When the reaction [C2H3O2]* + AlMe3 → Me* + [C2H3O2]AlMe2* (AlMe3 = trimethylaluminium) at a full inhibitor layer of acetic acid (bound by AcOH → C2H3O2* + ½ H2; 6.7 per nm²), less one molecule per cell, on bare Cu(111) slab (1.48 nm² cell, gas at 10 Pa) is calculated with transition-state theory on r2SCAN+rVV10 (remark: not checked against measurements; with estimated vibrations), the log10 of the net rate per site in s⁻¹ at 150 °C, ignoring competing reactions is 2.6, the log10 of the net rate per site in s⁻¹ at 250 °C, ignoring competing reactions is 3.4 and the log10 of the net rate per site in s⁻¹ at 350 °C, ignoring competing reactions is 2.8.
When the reaction O-H* + RuCp2 → O-Ru(C5H5)* + CpH (RuCp2 = bis(cyclopentadienyl)ruthenium) at a full inhibitor layer of acetic acid (bound by AcOH + OH* → C2H3O2* + H2O; 3.4 per nm²), less one molecule per cell, on a-SiO₂ slab with 4.1 surface OH per nm² (1.45 nm² cell, gas at 10 Pa) is calculated with transition-state theory on rev-vdW-DF2//r2SCAN+rVV10 (remark: not checked against measurements; one patch of a glass that a learned potential made; the slab has a lower form; with estimated vibrations), the log10 of the net rate per site in s⁻¹ at 150 °C, ignoring competing reactions is -20.7, the log10 of the net rate per site in s⁻¹ at 250 °C, ignoring competing reactions is -16.9 and the log10 of the net rate per site in s⁻¹ at 350 °C, ignoring competing reactions is -14.3.
When the reaction EtOH → C2H5O* + H* (by C-H scission; EtOH = ethanol) on bare W(110) slab (1.13 nm² cell, gas at 10 Pa) is calculated with transition-state theory on optB88-vdW//r2SCAN+rVV10 (remark: r2SCAN+rVV10 missed its lab check on sticking probabilities; assumes that the H is carried off; with estimated vibrations), the log10 of the net rate per site in s⁻¹ at 150 °C, ignoring competing reactions is 4.0, the log10 of the net rate per site in s⁻¹ at 250 °C, ignoring competing reactions is 3.4, the log10 of the net rate per site in s⁻¹ at 350 °C, ignoring competing reactions is 3.0 and the log10 of the net rate per site in s⁻¹ at 450 °C, ignoring competing reactions is 2.7.
When the reaction [C5H7O2]* + Mo(cht)(CO)3 → [C5H7O2]Mo(cht)(CO)2* + CO (Mo(cht)(CO)3 = tricarbonyl(cycloheptatriene)molybdenum) at a full inhibitor layer of acetylacetone (enol) (bound by Hacac + NH2* → C5H7O2* + NH3; 3.4 per nm²) on amorphous Si3N4 with 4.3 NH2 and 4.3 NH per nm² (1.16 nm² cell, gas at 10 Pa) is calculated with transition-state theory on rev-vdW-DF2//r2SCAN+rVV10 (remark: not checked against measurements; an unconfirmed saddle; its edge-sharing tetrahedra may be unusually reactive; one patch of a glass that a learned potential made; the slab has a lower form; with estimated vibrations), the log10 of the net rate per site in s⁻¹ at 150 °C, ignoring competing reactions is -10.9, the log10 of the net rate per site in s⁻¹ at 250 °C, ignoring competing reactions is -9.0 and the log10 of the net rate per site in s⁻¹ at 350 °C, ignoring competing reactions is -7.7.
When the reaction Ru(PhEt)(Et-chd) → Ru(PhEt)* + Et-chd* (Ru(PhEt)(Et-chd) = (1-ethyl-1,4-cyclohexadiene)(ethylbenzene)ruthenium) at a full inhibitor layer of butanethiol (bound by BuSH → C4H9S* + ½ H2; 5.7 per nm²), less one molecule per cell, on bare Ru(0001) (1.57 nm² cell, gas at 10 Pa) is calculated with transition-state theory on rev-vdW-DF2//r2SCAN+rVV10 (remark: not checked against measurements; from a constrained structure, not a true saddle; the final products' energy is unknown; with estimated vibrations), the log10 of the net rate per site in s⁻¹ at 150 °C, ignoring competing reactions is -55.4, the log10 of the net rate per site in s⁻¹ at 250 °C, ignoring competing reactions is -44.8 and the log10 of the net rate per site in s⁻¹ at 350 °C, ignoring competing reactions is -37.6.
When the reaction MoO2Cl2 → MoOCl2* + O* at a full inhibitor layer of phenol (bound by phenol → C6H5O* + ½ H2; 2.6 per nm²) on bare Mo(110) slab (1.54 nm² cell, gas at 10 Pa) is calculated with transition-state theory on r2SCAN+rVV10 (remark: not checked against measurements; from a constrained structure, not a true saddle; the product can fall back, so it assumes a further step that takes 1 s; with estimated vibrations), the log10 of the net rate per site in s⁻¹ at 250 °C, ignoring competing reactions is 0.1, the log10 of the net rate per site in s⁻¹ at 400 °C, ignoring competing reactions is -3.1 and the log10 of the net rate per site in s⁻¹ at 550 °C, ignoring competing reactions is -5.1.
When the reaction Si-H* + SiHCl3 → Si-SiCl3* + H2 on Si(110) at 1 ML H coverage (one H on every top-layer Si) (1.25 nm² cell, gas at 10 Pa) is calculated with transition-state theory on optB88-vdW//r2SCAN+rVV10 (remark: r2SCAN+rVV10 missed its lab check on sticking probabilities; with estimated vibrations), the log10 of the net rate per site in s⁻¹ at 150 °C, ignoring competing reactions is -26.5, the log10 of the net rate per site in s⁻¹ at 250 °C, ignoring competing reactions is -21.4, the log10 of the net rate per site in s⁻¹ at 350 °C, ignoring competing reactions is -18.0 and the log10 of the net rate per site in s⁻¹ at 450 °C, ignoring competing reactions is -15.4.
When the reaction O-H* + HfCp2Me2 → O-Hf(C5H5)Me2* + CpH (HfCp2Me2 = bis(cyclopentadienyl)dimethylhafnium) at a full inhibitor layer of trimethoxy(propyl)silane (bound by Si(nPr)(OMe)3 + H* → SiC5H13O2* + CH4O; 2.5 per nm²) on amorphous HfO2 with 6.7 OH per nm² (1.19 nm² cell, gas at 10 Pa) is calculated with transition-state theory on optB88-vdW//r2SCAN+rVV10 (remark: not checked against measurements; from a constrained structure, not a true saddle; one patch of a glass that a learned potential made; other bonds change too; the final products' energy is unknown; with estimated vibrations), the log10 of the net rate per site in s⁻¹ at 150 °C, ignoring competing reactions is -39.9, the log10 of the net rate per site in s⁻¹ at 250 °C, ignoring competing reactions is -32.8 and the log10 of the net rate per site in s⁻¹ at 350 °C, ignoring competing reactions is -28.0.
We ran transition-state theory on r2SCAN+rVV10 on the reaction triazole → C2H2N3* + H* (by N-H scission; triazole = 1,2,4-triazole) on a-Al₂O₃ slab with 7.2 surface OH per nm² (1.11 nm² cell, gas at 10 Pa) (remark: this method missed its lab check on sticking probabilities; includes a surface proton's move; one patch of a glass that a learned potential made; other bonds change too; the product can fall back, so it assumes a further step that takes 1 s; the slab has a lower form; with estimated vibrations) and found that its log10 of the net rate per site in s⁻¹ at 150 °C, ignoring competing reactions is -7.3, its log10 of the net rate per site in s⁻¹ at 250 °C, ignoring competing reactions is -6.2, its log10 of the net rate per site in s⁻¹ at 350 °C, ignoring competing reactions is -6.9 and its log10 of the net rate per site in s⁻¹ at 450 °C, ignoring competing reactions is -8.0.
We ran transition-state theory on optB88-vdW//r2SCAN+rVV10 on the reaction [C4H9S]* + MoOCl4 → Cl* + [C4H9S]MoOCl3* at a full inhibitor layer of butanethiol (bound by BuSH → C4H9S* + ½ H2; 5.6 per nm²), less one molecule per cell, on clean (100)-oriented TiN surface (1.78 nm² cell, gas at 10 Pa) (remark: not checked against measurements; from a constrained structure, not a true saddle; in the adsorbed product the ligand only bridges to the surface; other bonds change too; the adsorbed precursor is ionized, so this holds only at about one per cell; the product can fall back, so it assumes a further step that takes 1 s; the reference layer relaxed to a lower form; the top may be a constrained point on the way into the layer; with estimated vibrations) and found that its log10 of the net rate per site in s⁻¹ at 250 °C, ignoring competing reactions is -1.7, its log10 of the net rate per site in s⁻¹ at 400 °C, ignoring competing reactions is -4.6 and its log10 of the net rate per site in s⁻¹ at 550 °C, ignoring competing reactions is -6.3.